First-principles data

m-zirconia, Ge-for-Zr substitution neighboring a F-for-O substitution, charge 0, spin 1/2, on the O site with 3 Zr at a mean 2.09 Å, about C1 symmetry, nucleus: O with 1 Ge at 1.83 Å and 2 Zr at 2.07 to 2.17 Å, 1.83 Å from the atom with the most spin by HSE06 (remark: this charge is never the stable one) -> net p spin on the atom (in its PAW sphere) 0.055 electrons
(101)-oriented α-cristobalite SiO2 with a single-silanol surface concentration of 4.9 × 10¹⁴ cm⁻², F atom (bonded to Nb) of intact adsorbed NbF5, surface concentration Γ = 0.61 nm⁻² by HSE06 ΔSCF on r2SCAN+rVV10 geometries (remark: not checked against measurements) -> core-level F 1s binding-energy shift (relative to F bonded to Nb in gaseous NbF5, a mean over 5 such atoms) -0.70 eV
wurtzite Al0.75Sc0.25N doped with Si (6.25% of cation sites), charge-compensated by cation vacancies (2.08% of cation sites), (0001) thin film, -3% epitaxial strain, one Al32Sc12Si3N48 SQS supercell, lowest unconstrained path found for ferroelectric switching of 48 f.u. by r2SCAN (remark: not checked against measurements) -> switching barrier 60.9 meV per formula unit
H at an interstitial site near the interface of h-BN on monolayer WSe2, 3.3 Å into the h-BN from interface 2, bonded to 1 N at charge +1, bonded to 2 B at charge -1 by HSE06+D3(BJ) (remark: one site in one model; includes a wider rearrangement of the stack; not converged with the cell's size; this method missed its lab check; includes rebonding) -> mass-weighted displacement ΔQ between the charge states (+1/-1) 31.5 amu^½ Å